compound  space group  functional  density of electronic states g(E) within roughly 0.4 eV on either side of the Fermi level [states/eV per atom]
Sc₂₆CdN₂₇  No. 225  r2SCAN  0.133